First-principles data

We ran PBEsol ΔSCF on r2SCAN+rVV10 geometries on an F atom (in C4F6; bonded to C; F-C 1.38 Å; one of 3 alike) of reacted hexafluorobutadiene (turned into C5H3F6 (with CH3 from the slab, on Si)) on α-cristobalite SiO2(101) surface with 2.4 OSi(CH3)3 and 2.4 OH groups per nm² (surface coverage 0.61 nm⁻²) (remark: not checked against measurements; one of several forms of this termination; other products may be lower) and found that its F 1s XPS chemical shift with respect to the F atom of gas-phase C4F6 that is bound to C and lies 1.31 Å from its non-hydrogen neighbour is -3.12 eV.